Calculated properties

compound; space group; system; functional; result
NiAl7; I4/mmm; +2.4% biaxial strain in the (001) plane; DFT-PBEsol; cell volume per atom 15.5 Å3/atom
PNbS4; I-4; -1% biaxial strain in the (001) plane; SevenNet-l3i5 (machine-learned potential); lowest ω_opt(Γ) (< 0 if imaginary) 70.25 cm⁻¹